Simulation summary

crystal & space group & system & theory & remark & result \\
\hline
Hf3ReOs2N & Fd-3m, cubic & - & r2SCAN & - & bulk modulus 264 GPa \\
NaIn7As6Te2 & P-4m2, tetragonal & - & r2SCAN & - & magnetic moment per atom 0.00 Bohr magnetons per atom \\
Fe (iron) & Fmmm, orthorhombic & - & r2SCAN, with faces that a learned potential relaxed and DFT didn't & - & energy of formation of a 5 nm nanocrystal based on surface slabs optimised with an ML potential instead of DFT 0.292 eV atom⁻¹ \\
PdZr5Mo12O48 & P-3, trigonal & - & r2SCAN+rVV10 & - & mass density 4.18 g/cc; energy above the lowest-energy combination of other phases 48 meV atom⁻¹; atomization energy per atom 6.05 eV atom⁻¹ \\
LuAlO3 & Pnma & - & r2SCAN & - & formation energy -3.61 eV atom⁻¹ \\
Au3Ga2 & P4132, cubic & - & r2SCAN & - & formation energy 0.04 eV atom⁻¹ \\
Hf3GaC & Cmcm & - & r2SCAN & - & bulk modulus 157 GPa \\
LaIr2InN & Cmcm & - & r2SCAN & - & modulus of rigidity (G) 34 GPa; elastic modulus 95 GPa \\
Zr2Ge(211) & I4/mcm, tetragonal & - & r2SCAN & - & electron work function 4.03 eV \\
Ag10Tc(PO4)4F & I-4, tetragonal & - & r2SCAN & the magnetic order is undecided & max. atomic moment 2.31 Bohr magnetons; magnetisation μ_0M 0.11 T; energy advantage of parallel spin alignment over the best alternative arrangement 0.0 meV per magnetic atom \\
Cs2NaAcH6 & Fm-3m, cubic & - & r2SCAN & - & calculated band gap 2.59 eV \\
Mg6V11TcO36 & Cm, monoclinic & - & r2SCAN & - & bulk modulus 75 GPa \\
BiIn2Te4(100) & I4/m, tetragonal & - & r2SCAN & on (100), C next to Bi, H to Te & r2SCAN CH4* dissociation barrier 1.91 eV; dissociative adsorption barrier of gas-phase CH4 (r2SCAN) 1.8 eV; r2SCAN final-state (FS) energy of CH4 split into neighbouring adsorbates 1.08 eV; E_TS for CH4 dissociation in r2SCAN 1.80 eV \\
CoMn2AuO6(001) & C2/m, monoclinic & on: cation & r2SCAN+U & with the NH3 split & E_ads(NH3) on a metal or metalloid ion -3.19 eV \\
Ca4P2S & Cmmm, orthorhombic & - & r2SCAN & - & magnetic moment per atom 0.00 Bohr magnetons per atom \\
Ca3MnN3 & C2/m, monoclinic & - & r2SCAN & - & formation energy -0.70 eV atom⁻¹ \\